- W$_{3}$Mo [Cmmm, #65]: r²SCAN (remark: doubtful) D(E) averaged from about 0.4 eV below to about 0.4 eV above E$_{F}$ 0.463 states/eV per atom
- Sc$_{2}$Al [P6$_{3}$/mmc, #194], Ga$_{Al}$, site fraction 1/12: r²SCAN D(E) averaged from about 0.4 eV below to about 0.4 eV above E$_{F}$ 1.026 states/eV per atom
- AlB2-type yttrium diboride [P6/mmm, #191]: GGA-PBEsol D(E) averaged from about 0.4 eV below to about 0.4 eV above E$_{F}$ 0.349 states/eV per atom
- Hf$_{5}$CN$_{4}$ [Immm, #71], neutral V$_{Hf}$ (site 2 of 3), 30-site supercell: GGA-PBEsol D(E) averaged from about 0.4 eV below to about 0.4 eV above E$_{F}$ 0.229 states/eV per atom
- TiAlO3 [R3c]: SCAN D(E) averaged from about 0.4 eV below to about 0.4 eV above E$_{F}$ 0.474 states/eV per atom, DOS spin polarization near E$_{F}$ 99.78 %, largest single-site spin moment (m$_{max}$) 0.900 Bohr magnetons
- Al$_{2}$Cu [Cmcm, #63]: GGA-PBEsol D(E) averaged from about 0.4 eV below to about 0.4 eV above E$_{F}$ 0.345 states/eV per atom
- KIn2Ga2 [I4/mmm]: r²SCAN D(E) averaged from about 0.4 eV below to about 0.4 eV above E$_{F}$ 0.288 states/eV per atom
- NbWS$_{4}$, atomically thin sheet: r²SCAN+SOC D(E) averaged from about 0.4 eV below to about 0.4 eV above E$_{F}$ 0.396 states/eV per atom
- MgYAg [P31m, #157], Cu$_{Ag}$ (9-fold site), site fraction 1/9: r²SCAN D(E) averaged from about 0.4 eV below to about 0.4 eV above E$_{F}$ 0.797 states/eV per atom
- ZrTaC2 [R-3m], neutral Zr-on-Ta antisite, 28-atom cell: DFT-LDA D(E) averaged from about 0.4 eV below to about 0.4 eV above E$_{F}$ 0.273 states/eV per atom
- TaNbCo$_{6}$ [P4/mmm, #123], W$_{Ta}$, site fraction 1/4: MS2 D(E) averaged from about 0.4 eV below to about 0.4 eV above E$_{F}$ 0.633 states/eV per atom
- Hf4Al2CN [P-3m1], neutral Hf vacancy (next to 3 C), 32-atom cell: GGA-PBEsol D(E) averaged from about 0.4 eV below to about 0.4 eV above E$_{F}$ 0.463 states/eV per atom
- beta-MgPd$_{3}$, neutral Pd$_{Mg}$, 32-site supercell: GGA-PBE (remark: doubtful) D(E) averaged from about 0.4 eV below to about 0.4 eV above E$_{F}$ 0.848 states/eV per atom
- Sn$_{3}$Ge$_{7}$ [Cm, #8]: GGA-PBE D(E) averaged from about 0.4 eV below to about 0.4 eV above E$_{F}$ 0.106 states/eV per atom
- LaAu [Cmcm, #63], Li$_{Au}$, (001)-oriented, in-plane biaxial strain of -0.5%, 1 of 12 sites doped: vdW-DF D(E) averaged from about 0.4 eV below to about 0.4 eV above E$_{F}$ 0.889 states/eV per atom
- Ta$_{2}$W$_{3}$Mo$_{2}$ [Fmm2, #42]: DFT-LDA D(E) averaged from about 0.4 eV below to about 0.4 eV above E$_{F}$ 0.522 states/eV per atom
- CoPtNi2Si4 [P21/m]: r²SCAN D(E) averaged from about 0.4 eV below to about 0.4 eV above E$_{F}$ 0.282 states/eV per atom
- HfZr$_{2}$N$_{3}$ [P$\bar{3}$m1, #164], O$_{N}$ (site 4 of 4), site fraction 1/18: r²SCAN D(E) averaged from about 0.4 eV below to about 0.4 eV above E$_{F}$ 0.261 states/eV per atom
- HfTaSSe3 [Cm], Sb substituting for S, 25% Sb: r²SCAN+D3(BJ) D(E) averaged from about 0.4 eV below to about 0.4 eV above E$_{F}$ 0.336 states/eV per atom
- TaWS$_{4}$ [Cm, #8]: PBE+D3(BJ) D(E) averaged from about 0.4 eV below to about 0.4 eV above E$_{F}$ 0.322 states/eV per atom
- TaMoS$_{4}$ [P$\bar{6}$m2, #187], Nb$_{Ta}$, site fraction 1/4: GGA-PBE D(E) averaged from about 0.4 eV below to about 0.4 eV above E$_{F}$ 0.334 states/eV per atom
- PtPdNi$_{2}$ [Pmmm, #47], neutral V$_{Pt}$, 32-site supercell: GGA-PBE D(E) averaged from about 0.4 eV below to about 0.4 eV above E$_{F}$ 1.483 states/eV per atom, DOS spin polarization near E$_{F}$ -53.09 %, total spin moment per cell 17.34 Bohr magnetons, largest single-site spin moment (m$_{max}$) 0.850 Bohr magnetons
- W$_{4}$Ge$_{3}$Si$_{5}$ [Amm2, #38], neutral V$_{Si}$ (next to 1 Ge, 4 Si and 5 W), 24-site supercell: BLYP D(E) averaged from about 0.4 eV below to about 0.4 eV above E$_{F}$ 0.346 states/eV per atom
- NbS2 [P63/mmc], Ta substituting for Nb, 1 in 8: vdW-DF (remark: doubtful: the cells may differ in a second way, such as a distortion that only some of them made, so their differences needn't come from the stated change) D(E) averaged from about 0.4 eV below to about 0.4 eV above E$_{F}$ 0.660 states/eV per atom